Compound & Case & Method & Remark & Binding energy E_b of the tungsten 4f7/2 level with respect to the Fermi energy after calibration to one experimental line [eV] & W 4f7/2 binding energy shift relative to the substrate peak [eV] & Initial-state contribution to the W 4f7/2 core-level shift relative to the substrate peak [eV] & Final-state term of ΔE_B(W 4f7/2) relative to the substrate peak [eV] \\
\hline
bare W(110) & surface W atom (bonded to 10 W, and to N of the adsorbate; 0.1 Å above the adsorbate-free surface's top heavy atom) beside intact adsorbed NMe3, coverage 0.88 per nm² & r2SCAN ΔSCF on r2SCAN+rVV10 geometries & its lab check passed, but had no case like this & 31.31 & -0.08 & 0.11 & -0.19 \\